[DFT (r2SCAN)] (010) orthorhombic Br₃K₂Tl surface in Immm, orthorhombic, 9.8 Å film: electron affinity = 1.63 eV
[DFT-PBEsol] orthorhombic calcium hexafluorozirconate (CaZrF₆) in Cmme, orthorhombic, neutral Ca antisite on the Zr site (CaZr), 32-atom cell: net spin moment of the cell = 2 μB
[MACE-MPA-0 (machine-learned potential)] tetragonal Co₂FeMn in I4̄m2, tetragonal, neutral vacant Mn site (VMn), 32-atom cell, from the pure elements: formation energy = 1.83 eV
[DFT-PBEsol] rhombohedral CoCu₂In₆Ni₆ in R3̄, rhombohedral: density of states within about 0.4 eV of the Fermi level = 0.729 states/eV per atom, spin polarisation near the Fermi level = -26.48 %, largest spin moment on one atom = 1.809 μB, energy of mixing from Ni2CuIn2 and Ni2CoIn2 in the P-3m1 structure = -1.660 meV/atom
[DFT (r2SCAN)] GeNb, (001)-oriented film, about 10 Å thick, with Ti for the outermost Nb: density of states within about 0.2 eV of the Fermi level = 0.574 states/eV per atom
[DFT (r2SCAN)] BaSr3Cu2O6 in C2: density = 5.671 g/cm³, mean distance to the nearest neighbour = 2.151 Å, lattice constant a = 5.370 Å, lattice constant b = 12.73 Å, lattice constant c = 5.368 Å, β of the conventional cell = 95.90 °
[HSE03] orthorhombic gadolinium tritelluride (GdTe₃) in Cmcm, orthorhombic, freestanding sheet, 2 layers (remark: doubtful: this k-mesh is coarse for a metal): work function = 5.05 eV
[DFT-PBEsol] (100) orthorhombic Al₄Ga₂La surface in Cmmm, orthorhombic, 8.5 Å film: surface energy = 0.98 J/m2
[HSE06+D3] trigonal Al₄Cl₄SSe₃ in P3m1, trigonal: density = 2.763 g/cm³, mean distance to the nearest neighbour = 2.183 Å, lattice constant a = 7.481 Å, lattice constant c = 6.431 Å, mean distance from S to its 3 nearest neighbours = 2.313 Å, mean distance from Se to its 3 nearest neighbours = 2.426 Å
[r2SCAN+SOC] (112̄0) rhombohedral CNb₂Sb surface in R3̄m, rhombohedral, 9.8 Å film (remark: doubtful: it includes the strain energy of another functional's geometry): surface energy = 1.90 J/m2
[PET-OMat-S (machine-learned potential)] γ′-Co₃Ti, As-for-Co substitution (AsCo), 1 in 24: substitution energy = -0.77 eV
[DFT-PBEsol] (010) monoclinic N₆ScY₂Zr₃ surface in C2/m, monoclinic, 9.8 Å film: density of states within about 0.2 eV of the Fermi level = 0.430 states/eV per atom